Simulation summary

[HSEsol] In2TeSe, free-standing 2D crystal, biaxially strained in plane by +2.25%: theoretical smallest direct gap = 1.653 eV
[PET-OMat-S (machine-learned potential)] KHgBr3 in R3c (remark: without LO-TO splitting): highest zone-center phonon = 145 cm-1
[PET-MAD-S 1.6 (machine-learned potential)] TiNbCo4 in F-43m, +3% biaxial strain in the (110) plane: energy relative to the unstrained cell = 24.37 meV/atom, mean in-plane stress, positive in tension = 10.32 GPa
[r2SCAN] Ru2AlKO6 in Imm2, (001) plane strained biaxially by +1% (remark: doubtful: the average over energy may be far from the value at the Fermi level itself, and can even change the other way): density of states within about 0.2 eV of the Fermi level = 0.583 states/eV per atom
[LDA] NiCoGe4 in R-3m, -1% [0001] uniaxial strain: density of states within about 0.2 eV of the Fermi level = 0.316 states/eV per atom, energy relative to the unstrained cell = 0.584 meV/atom, uniaxial stress, positive in tension = -1.414 GPa
[PET-MAD-S 1.6+D3(BJ) (machine-learned potential)] Ga4TeSeS2 in P3m1, under biaxial strain of -3% in the (0001) plane, other dimensions fixed: energy relative to the unstrained cell = 17.99 meV/atom, mean in-plane stress, positive in tension = -4.238 GPa
[SevenNet-0 (machine-learned potential)] GaNiTi in P-62m: formation energy = -0.6 eV/atom
[SevenNet-0+D3(BJ) (machine-learned potential)] Al2ScInO6 in P2_1/c: bulk modulus = 148 GPa
[HSE06] ScLa3O6 in Amm2: theoretical smallest direct gap = 5.285 eV
[PBEsol] MoTa3Se8, free-standing 2D crystal: work function = 4.7 eV
[r2SCAN] GaScGeSiO7 in P1, under biaxial strain of -3% in the (001) plane, other dimensions fixed: electron effective mass = 0.52 m_e
[PBEsol+D3] AuAgK4SbAs in Cm, (001) plane strained biaxially by +1.5%: theoretical smallest direct gap = 1.185 eV